{"compound": "SiGe (F-43m) with V replacing 1.56% of the Ge atoms (3.7×10²⁰ cm⁻³)", "system": "chemically ordered alloy, periodic neutral impurities, r2SCAN lattice of the undoped host, spin-orbit coupling neglected", "method": "LAK on r2SCAN geometries", "remark": "not checked against measurements", "CBM weight on V [%]": 8.4, "conduction band edge spin splitting (minority minus majority) [eV]": -0.030}